Simulation summary

intermetallic Hf$_3$MoRu$_2$ (space group P4/mmm)
functional: MACE-MPA-0 (machine-learned potential)
remark: without LO-TO splitting
ω$_{max}$(Γ): 210 cm^-1

dimanganese nitride (space group P6$_3$/mmc)
functional: r²SCAN
remark: without LO-TO splitting
ω$_{max}$(Γ): 580 cm^-1

Pb2Te3 (space group R-3m)
functional: LDA
remark: without LO-TO splitting
ω$_{max}$(Γ): 115 cm^-1

intermetallic CaYIrRh$_3$ (space group R3m)
functional: r²SCAN
remark: without LO-TO splitting
ω$_{max}$(Γ): 255 cm^-1

Ba$_2$Lu$_2$O$_5$ (barium lutetium oxide) (space group P4/mmm), biaxially strained by -1.5% in the (001) plane
functional: r2SCAN+D4
remark: without LO-TO splitting
ω$_{max}$(Γ): 717 cm^-1

Ca$_3$MgPSbI$_2$ (space group Pm)
functional: r²SCAN
remark: without LO-TO splitting
ω$_{max}$(Γ): 288 cm^-1

BaGeAs$_2$O$_8$ (space group C2/m), biaxially strained by +0.5% in the (001) plane
functional: r²SCAN
remark: without LO-TO splitting
ω$_{max}$(Γ): 931 cm^-1

Fe7Al2 (space group P-3m1), at 6 GPa
functional: r²SCAN
remark: without LO-TO splitting
ω$_{max}$(Γ): 372 cm^-1